Simulation summary

According to LAK on r2SCAN geometries, an O atom (bonded to 1 In and 2 Ga; 3.80 Å from the defect) at interstitial H (charge +1; as a hydroxyl; nearest metals In at 2.4 Å, Zn at 2.5 Å, Zn at 2.6 Å, In at 2.6 Å and Ga at 2.7 Å) in amorphous InGaZnO4 (remark: such values missed their lab check; a learned potential made the glass; the sign means little, as η is near 1) has a ¹⁷O QCC (C_Q) of -2.78 MHz.